Computed values

crystal; space group; case; theory; remark; result
Cu2TeSe3; Cc; (010) surface, 17.1 Å film; DFT (PBEsol); -; theoretical smallest direct gap 0.416 eV
HfZrSn; P-62m; (10-10) surface, 20.0 Å film; DFT (PBEsol); -; density of states within about 0.2 eV of the Fermi level 0.768 states/eV per atom
Co₃In₂O₈; C2/m, No. 12; neutral Inᵢ, 26 atoms per supercell, pure elements as reference; HSE06 hybrid DFT; doubtful: it includes the strain energy of another functional's geometry; formation energy -0.60 eV
Mg₂Sc₂Cu(110) surface; I4/mmm, No. 139; d_slab = 4.6 Å; PET-OMAD-S (machine-learned potential); -; surface energy 1.02 J/m2
ordered GaP₀.₇₅As₀.₁₂₅Sb₀.₁₂₅; Amm2, No. 38; neutral V_P (site 3 of 3), 32 atoms per supercell, pure elements as reference; MS-B86bl; doubtful: it includes the strain energy of another functional's geometry; formation energy 3.43 eV
RuRh₂(001) surface; I4/mmm, No. 139; d_slab = 22.7 Å; MS-PBEl; doubtful: it includes the strain energy of another functional's geometry; surface energy 2.55 J/m2
NiAuAgIn2; P3m1; neutral Ag-on-In antisite (next to 3 Ag, 3 Au, 3 In and 2 Ni), 30-atom cell, from the pure elements; DFT (PBEsol); doubtful; formation energy 0.57 eV
Co₃IrAl₂Ga₂; Pmmm, No. 47; -; r2SCAN meta-GGA; -; "density of states within about 0.4 eV of the Fermi level 0.368 states/eV per atom; spin polarisation near the Fermi level 34.03 %; shear modulus (Hill average) 68.76 GPa; Young's modulus (Hill average) 184.3 GPa; largest spin moment on one atom 0.587 μB; energy of mixing from Co3IrAl4 and Co3IrGa4 in the Pmmm structure 4.038 meV/atom"
ScAuO₃; Cmmm, No. 65; Pb_Au (site 2 of 2), 1 out of 6; r2SCAN meta-GGA; -; "theoretical widest gap near the Fermi level 1.522 eV; theoretical gap between filled and empty levels 0.000 eV"
BiSb₅Se₆Te₃; Cm, No. 8; isolated sheet, N = 2 layers; HSE06+D3(BJ); -; theoretical band gap 0.98 eV
PdSnSe₂(11-20) surface; R-3m, No. 166; d_slab = 7.9 Å; r2SCAN meta-GGA; -; density of states within about 0.2 eV of the Fermi level 0.574 states/eV per atom
BaAg₄As₂; P4₂/mnm, No. 136; -; PET-MAD-S 1.6 (machine-learned potential); without LO-TO splitting; highest zone-center phonon 157 cm-1